Calculated properties

* MnFe2Co3P3 in Amm2, orthorhombic: DFT-PBEsol formation energy from the elements -0.67 eV/atom
* SrPbTi2O6 in P4mm, tetragonal: MACE-MPA-0+D3(BJ) (machine-learned potential) formation energy from the elements -2.95 eV/atom
* Mg4Ge2SnSiN8 in P1, triclinic: optB88-vdW (remark: doubtful: it includes the strain energy of another functional's geometry) formation energy from the elements -0.82 eV/atom
* La2BC3 in Amm2: r2SCAN+SOC (remark: doubtful: it includes the strain energy of another functional's geometry) formation energy from the elements -0.25 eV/atom
* Hg2SSe in P3m1, trigonal: PBE+D4 (remark: doubtful: it includes the strain energy of another functional's geometry) formation energy from the elements -0.18 eV/atom
* MgCdZn2O4 in Cm, monoclinic: MACE-MPA-0 (machine-learned potential) formation energy from the elements -1.74 eV/atom
* dipotassium triselenide (K2Se3) in Cmc21, orthorhombic: DFT-PBE (remark: doubtful: it includes the strain energy of another functional's geometry) formation energy from the elements -0.76 eV/atom
* CoNi2Si6 in I4/mmm, tetragonal: DFT-PBEsol (remark: doubtful: it includes the strain energy of another functional's geometry) formation energy from the elements -0.49 eV/atom
* aluminum orthoniobate (AlNbO4) in Pbcn, orthorhombic: revPBE (remark: doubtful: it includes the strain energy of another functional's geometry) formation energy from the elements -2.63 eV/atom
* CaZn5 in P6/mmm, hexagonal: vdW-DF-cx formation energy from the elements -0.26 eV/atom [measured: formation enthalpy = -138.1 kJ/mol, or -0.2386 eV/atom (ξ)]
* Al4AsP3 in P-43m: LAK formation energy from the elements -0.71 eV/atom
* CuNi11Al4 in Pm-3m, cubic: PET-OMat-S (machine-learned potential) formation energy from the elements -0.38 eV/atom
* Rb2Sn2O3 in R-3m, rhombohedral: DFT-PBE formation energy from the elements -1.43 eV/atom
* InSbSe3 in R3m: PBE+D4 formation energy from the elements -0.39 eV/atom
* InGaS3 in Cc, monoclinic: PBE+D3(BJ) (remark: doubtful: it includes the strain energy of another functional's geometry) formation energy from the elements -0.68 eV/atom
* Ta3NbS8 in P-3m1, trigonal, atomically thin sheet, 1 monolayer: r2SCAN+D3(BJ) formation energy from the elements -1.17 eV/atom
* ZrSeTe in P3m1, trigonal, atomically thin sheet, 1 monolayer: DFT (LDA) formation energy from the elements -1.10 eV/atom
* TiGeO4 in Immm, orthorhombic: DFT-PBE (remark: doubtful: it includes the strain energy of another functional's geometry) formation energy from the elements -2.19 eV/atom
* InGaAl2O6 in Cm: MACE-MPA-0 (machine-learned potential) formation energy from the elements -2.47 eV/atom
* BaMg2N2 in P2/m: DFT-PBE (remark: doubtful) formation energy from the elements -0.35 eV/atom
* Al3PAs2 in P3m1, trigonal: DFT-PBE formation energy from the elements -0.53 eV/atom
* Ba2SrSn3O9 in P-3m1, trigonal: DFT (LDA) formation energy from the elements -2.62 eV/atom
* germanium monophosphide (GeP), atomically thin sheet: revPBE formation energy from the elements -0.02 eV/atom
* CuSnO2 in P4mm, tetragonal, atomically thin sheet, 1 monolayer: DFT-PBEsol (remark: doubtful: it includes the strain energy of another functional's geometry) formation energy from the elements -0.79 eV/atom
* Li4Zn4As3P in P-43m, cubic: DFT-PBEsol formation energy from the elements -0.51 eV/atom
* HfSnPt2S8 in C2/m, monoclinic: DFT (LDA) (remark: doubtful: it includes the strain energy of another functional's geometry) formation energy from the elements -0.75 eV/atom
* Hf3TaS3Se5 in Pm, monoclinic: PBE+D3(BJ) formation energy from the elements -1.32 eV/atom
* AuAlS3 in Cc: DFT-PBE (remark: doubtful: it includes the strain energy of another functional's geometry) formation energy from the elements -0.41 eV/atom
* LaAl4 in I4/mmm: DFT-PBEsol (remark: doubtful: it includes the strain energy of another functional's geometry) formation energy from the elements -0.34 eV/atom [measured: LaAl4 (phase not stated): formation enthalpy = -42.2 kcal/mol (298 K)]
* WGeSi in Cmcm, orthorhombic: DFT-PBEsol (remark: doubtful: it includes the strain energy of another functional's geometry) formation energy from the elements -0.20 eV/atom
* Na6ZnS4 in P63mc, hexagonal: DFT-PBEsol formation energy from the elements -1.06 eV/atom
* HfZrZn in I4mm: MACE-MPA-0 (machine-learned potential) formation energy from the elements -0.19 eV/atom